Simulation summary

ordered Mg$_{0.75}$Cd$_{0.25}$Te (P$\bar{4}$3m), Ti interstitial (Ti$_\text{i}$), ordered phase of the alloy
functional: DD-RSH-CAM
remark: a lower state may be missing; a further charge may be stable; this method missed its lab check
maximum stable charge state, q$_{max}$: 2 e
lowest value of q among the stable charge states: 0.00 e

reaction Si2H6* → 2 SiH3* on Ir(111) precovered with 1.9 hfac per nm², 1.61 nm² cell, hfac: hexafluoroacetylacetonate
functional: optB88-vdW//rev-vdW-DF2
remark: not checked against measurements; an adsorbed state may be short-lived; only a state on top of the layer, and a chemisorbed one may have been missed; it may split as it lands; a bond is so stretched that an adsorbate may be little more than its pieces
reaction energy for separately adsorbed reactants and products: -2.67 eV

a-HfO$_2$ with 6.7 surface OH sites per nm², those unreacted O-H bonds that were held in place (5 per cell) around the step O-H* + SiMe3(NMe2) → O-SiMe3* + HNMe2, cell area 1.2 nm²
functional: finite-field PBEsol
remark: not checked against measurements; one small patch, and a learned potential made the glass; each bond is taken as a local mode
summed IR stretch intensity (before the step, E ⊥ surface): 359 km/mol

breaking of the Al-N bond in a cluster model of AlN, Al(OH)$_2$(H$_2$O)-NHAl(OH)$_2$(H$_2$O), on reaction with H$_3$PO$_4$ in the aqueous phase, plus 3 explicit H2O, etchant conc. 1 M, route beginning with attachment of the incoming group to the metal
functional: ωB97M-V/SMD//B3LYP-D4
remark: this method missed its lab check; the metal has fewer neighbors than in many solids, so may react far more easily than its film; the metal may hold too few waters; ωB97M-V's barriers on metals are below measured ones; forms with a further bridge, which can be much lower, were left out
log10 k (Eyring, per bond, k in s⁻¹, 25 °C, 1 M etchant): 2.6

a-HfO$_2$ on a-InGaZnO$_4$, O atom (bonded to 1 H at 0.99 Å, 1 Zn at 1.99 Å and 1 In at 2.02 Å; bonded to the added H; 2.1 Å into the amorphous InGaZnO4 from the interface) at Si on Ga's site with added H (charge +2; 2.6 Å into the amorphous InGaZnO4 from the interface) in a stack
functional: r2SCAN ΔSCF on HSE06 geometries
remark: atoms' shifts narrowly missed their lab check; one small model of the interface; includes a wider rearrangement of the stack
core-level shift (CLS) of O 1s from its mean binding energy inside the pristine (defect-free) amorphous InGaZnO$_4$: 0.94 eV

4H-SiC (P63mc) with S on 1.56% of the Si sites (7.6×10²⁰ cm⁻³), periodic array of neutral dopants, site beside 4 C (hexagonal), at the undoped r2SCAN lattice, site symmetry m, no spin-orbit coupling
functional: TASK on r2SCAN geometries
remark: not checked against measurements
calculated E$_g$ (undoped host): 2.955 eV

ordered Hf$_{0.5}$Zr$_{0.5}$O$_2$ (P2$_1$), Fe interstitial (Fe$_\text{i}$), ordered phase of the alloy
functional: HSE06
d$_{min}$(Fe–O), q = -1: 1.95 angstrom
d$_{min}$(Fe–O), q = -2: 2.08 angstrom

gaseous MoCl5(NMe3), name: pentachloro(trimethylamine)molybdenum
functional: binary-encounter-Bethe (BEB) theory on G0W0 levels//ωB97X-D3(BJ)
remark: not checked against measurements
total ionization cross section at an incident electron energy of 70 eV: 34.3 Å²
total ionization cross section at an incident electron energy of 100 eV: 33.0 Å²
total ionization cross section at an incident electron energy of 200 eV: 25.7 Å²
total ionization cross section at an incident electron energy of 500 eV: 14.8 Å²
total ionization cross section at an incident electron energy of 1000 eV: 8.90 Å²